{"formula": "gas-phase ligand-exchange reaction MoHF5 + BH3 → MoH2F4 + BH2F", "xc": "CCSD(T)//ωB97X-D3(BJ)", "remark": "not checked against measurements; a species has a lower, rearranged form", "H(products) − H(reactants) at 298 K [kJ/mol]": -104.0}
{"formula": "gas-phase proton-transfer reaction ScBr2F + HF → ScBrF2 + HBr", "xc": "PBE0-D3(BJ)//ωB97X-D3(BJ)", "remark": "the same calculation in ωB97M-V missed its lab check on transition metals' reaction enthalpies", "H(products) − H(reactants) at 298 K [kJ/mol]": -13.6}
{"formula": "the gas-phase protolysis NbCp(CO)4 + HI → NbI(CO)4 + CpH", "xc": "r2SCAN-D4//ωB97X-D3(BJ)", "remark": "the same calculation in ωB97M-V missed its lab check on transition metals' reaction enthalpies", "H(products) − H(reactants) at 298 K [kJ/mol]": 90.2}
{"formula": "gas-phase ligand-exchange reaction SiH3N(CH3)2 + SiCl(CH3)3 → SiH2ClN(CH3)2 + SiH(CH3)3", "xc": "ωB97M-V//ωB97X-D3(BJ)", "remark": "not checked against measurements", "H(products) − H(reactants) at 298 K [kJ/mol]": 1.5, "reaction free energy ΔG at 100 °C and 1 bar [kJ/mol]": 3.7, "reaction free energy ΔG at 200 °C and 1 bar [kJ/mol]": 4.7, "reaction free energy ΔG at 300 °C and 1 bar [kJ/mol]": 5.8, "reaction free energy ΔG at 400 °C and 1 bar [kJ/mol]": 7.0}
{"formula": "gas-phase ligand-exchange reaction YCl3 + SiH2I2 → YCl2I + SiH2ClI", "xc": "CCSD(T)//ωB97X-D3(BJ)", "remark": "not checked against measurements", "H(products) − H(reactants) at 298 K [kJ/mol]": -5.8}
{"formula": "gas-phase ligand-exchange reaction WH(O)Cl3 + AlH3 → WH2(O)Cl2 + AlH2Cl", "xc": "r2SCAN-D4//ωB97X-D3(BJ)", "remark": "not checked against measurements", "H(products) − H(reactants) at 298 K [kJ/mol]": -83.6}
{"formula": "the gas-phase protolysis TaH3Cp2 + PH3 → TaH3(PH2)Cp + CpH", "xc": "PW6B95-D3(BJ)//ωB97X-D3(BJ)", "remark": "the same calculation in ωB97M-V missed its lab check on transition metals' reaction enthalpies", "H(products) − H(reactants) at 298 K [kJ/mol]": 215.1}
{"formula": "protolysis reaction MoI4(g) + HN(CH3)2(g) → Mo(N(CH3)2)I3(g) + HI(g)", "xc": "ωB97M-V//ωB97X-D3(BJ)", "remark": "this method missed its lab check on transition metals' reaction enthalpies", "H(products) − H(reactants) at 298 K [kJ/mol]": 7.4, "reaction free energy ΔG at 100 °C and 1 bar [kJ/mol]": 7.5, "reaction free energy ΔG at 200 °C and 1 bar [kJ/mol]": 7.3, "reaction free energy ΔG at 300 °C and 1 bar [kJ/mol]": 7.0, "reaction free energy ΔG at 400 °C and 1 bar [kJ/mol]": 6.5}
{"formula": "gas-phase ligand-exchange reaction Mo(CH2CHCH2)4 + Zn(C2H5)2 → Mo(CH2CHCH2)3(C2H5) + Zn(CH2CHCH2)(C2H5)", "xc": "PBE0-D3(BJ)//ωB97X-D3(BJ)", "remark": "not checked against measurements", "H(products) − H(reactants) at 298 K [kJ/mol]": 44.4}
{"formula": "the gas-phase protolysis Al(CH3)(NH2)2 + NH3 → Al(NH2)3 + CH4", "xc": "CCSD(T)//ωB97X-D3(BJ)", "H(products) − H(reactants) at 298 K [kJ/mol]": -83.7}
{"formula": "vapor-phase abstraction reaction of SiH(CH3)3 with chlorine atoms producing Si(CH3)3 and HCl", "xc": "r2SCAN-D4//ωB97X-D3(BJ)", "H(products) − H(reactants) at 298 K [kJ/mol]": -51.0}
{"formula": "gas-phase proton-transfer reaction TaClI4 + HCl → TaCl2I3 + HI", "xc": "r2SCAN-D4//ωB97X-D3(BJ)", "remark": "the same calculation in ωB97M-V missed its lab check on transition metals' reaction enthalpies", "H(products) − H(reactants) at 298 K [kJ/mol]": -22.3}